Computed values

r2SCAN gives hcp Ag (P63/mmc) (started as hcp) a resistivity at 300 K of 1.9 μΩ cm. Measurements on Ag (fcc, Fm-3m) find a resistivity of 1.62 μΩ cm (293 K).